DFT-PBEsol gives Al<sub>2</sub>BGa<sub>3</sub>In<sub>2</sub>P<sub>8</sub> (space group Pm) a mean atomic volume of 20.2 Å³/atom.
r2SCAN+D4 gives a two-dimensional structure of 3R-InSe (3 layers) an ionisation energy of 5.75 eV.
PBE+D3(BJ) gives a sheet of WPBr (space group R3m) (3 layers) a ⟨d<sub>NN</sub>⟩ of 2.500 angstrom, a thickness t measured between outermost atomic centres of 15.81 angstrom and a mean layer spacing of 6.182 angstrom.
DFT-r2SCAN gives the Cu<sub>2</sub>S(001) surface (space group P4<sub>3</sub>2<sub>1</sub>2) (10.4 Å film) a ⟨d<sub>NN</sub>⟩ of 2.229 angstrom, a film thickness (nucleus to nucleus) of 9.154 angstrom and a minimum atomic pair distance r<sub>min</sub> of 2.115 angstrom.
DFT-PBE gives a Cl<sub>O</sub> center (6-fold site) in HfO<sub>6</sub>RuSr<sub>2</sub> (space group I4/m) (16.7% Cl) a net spin magnetisation per cell of 0.975 μB and a highest spin magnetic moment among all atomic sites of 0.705 μB.
PBEsol+D3(BJ) predicts that pyrochlore Cd<sub>2</sub>O<sub>7</sub>Sb<sub>2</sub> has a calculated maximum bandgap in the neighbourhood of the Fermi energy of 0.373 eV and a calculated ε(lowest unoccupied) − ε(highest occupied) of 0.373 eV.
LAK predicts that Re2MoO9 (space group Cmmm) (remark: doubtful) has a density of electronic states g(E) within roughly 0.4 eV on either side of the Fermi level of 0.287 states/eV per atom.
DFT-PBE gives a Fe<sub>Ti</sub> center in orthorhombic BaO<sub>3</sub>Ti (1 in 6) a calculated maximum bandgap in the neighbourhood of the Fermi energy of 0.768 eV and a calculated ε(lowest unoccupied) − ε(highest occupied) of 0.768 eV. In the lab, undoped BaO3Ti (P4mm) shows a band gap of 3.25 eV.
DFT-PBEsol predicts that the AsGa(0001) surface (space group R-3m) (13.3 Å film) has a surface formation energy of 1.21 J/m². In the lab, AsGa (zinc-blende, F-43m) shows a surface energy of 0.86 J/m² ((110) face).
DFT-PBEsol gives CrPtTe<sub>4</sub> (space group P-3m1) a softest optical mode frequency at q = 0 (negative if unstable) of 34.82 cm^-1.
DFT (LDA) predicts that a sheet of CrPSe4 (space group C2/m) (1 layer) has a cleaving energy of 0.20 J/m².
DFT-PBEsol predicts that the (100) surface of Ti2SeS (space group Imm2) (4.9 Å film) has a density of electronic states g(E) within roughly 0.2 eV on either side of the Fermi level of 0.884 states/eV per atom.
revPBE+D3(BJ) gives the AuCd<sub>2</sub>CuPb<sub>2</sub>(110) surface (space group F222) (9.5 Å film) (remark: doubtful: it includes the strain energy of another functional's geometry) a surface formation energy of 1.04 J/m².
DFT-PBEsol predicts that AlBaGe (space group P-6m2) has a density of electronic states g(E) within roughly 0.4 eV on either side of the Fermi level of 0.521 states/eV per atom.
LAK gives S<sub>2</sub>Se<sub>2</sub>TaW (space group P3m1) (remark: doubtful: the average over energy may be far from the value at the Fermi level itself, and can even change the other way) a density of electronic states g(E) within roughly 0.4 eV on either side of the Fermi level of 0.331 states/eV per atom.
EAM (force field) gives the face-centered cubic Pt(001) surface (11.7 Å film) a surface formation energy of 1.65 J/m². In experiments on Pt (Fm-3m), the mean surface energy is 2.28 J/m² (solid at melting point).
DFT-PBE predicts that Al<sub>5</sub>As<sub>3</sub>GaSb<sub>3</sub> (space group Pm) (remark: doubtful: it includes the strain energy of another functional's geometry) has a heat of formation of -0.30 eV/atom.
DFT-r2SCAN predicts that a v<sub>Si</sub><sup>×</sup> center (site 2 of 8) in Ge<sub>3</sub>Si<sub>4</sub> (space group P1) (28-atom cell) has an average outward breathing displacement of the defect's nearest neighbours of -0.154 angstrom and a largest displacement magnitude among host-lattice atoms of 0.223 angstrom.
DFT (LDA) predicts that a neutral Al interstitial in Ga2Al2P3Sb (space group R3m) (32-atom cell, from the pure elements) (remark: doubtful) has a ΔE<sub>f</sub> of 1.67 eV.
DFT-PBEsol gives a v<sub>Sn</sub><sup>×</sup> center (next to 6 S) in ordered SnPtS<sub>3.5</sub>Se<sub>0.5</sub> (space group P3m1) (36-atom cell, from the pure elements) (remark: doubtful: it includes the strain energy of another functional's geometry) a ΔE<sub>f</sub> of 4.76 eV.
DFT-PBE predicts that GeMoSi (space group I4mm) has a unit-cell parameter a of 3.277 angstrom, a lattice parameter c of 8.086 angstrom, a crystal density of 7.523 g/cm³, a ⟨d<sub>NN</sub>⟩ of 2.639 angstrom and a minimum atomic pair distance r<sub>min</sub> of 2.636 angstrom.
WC predicts that ordered Al<sub>0.25</sub>In<sub>0.5</sub>Ga<sub>0.25</sub>Te<sub>0.75</sub>Se<sub>0.25</sub> (space group Immm) has a heat of formation of -0.31 eV/atom.
PW91 gives ordered In<sub>0.5</sub>Ga<sub>0.25</sub>Al<sub>0.25</sub>P (space group Amm2) (remark: doubtful: it includes the strain energy of another functional's geometry) an enthalpy of mixing ΔH<sub>mix</sub> from the Amm2 end members Ga<sub>3</sub>AlP<sub>4</sub> and In<sub>3</sub>AlP<sub>4</sub> of 7.500 meV/atom.
rSCAN predicts that TaWMo2Se8 (space group Pmm2) (remark: doubtful) has a density of electronic states g(E) within roughly 0.4 eV on either side of the Fermi level of 0.237 states/eV per atom.